* Zr5Si3N(10-12) surface (space group P6_3/mcm, hexagonal): DFT-r2SCAN specific surface energy 2.05 J/m^2
* Zr4ScN(100) surface (space group C2/c, monoclinic): DFT-r2SCAN work function Φ 3.48 eV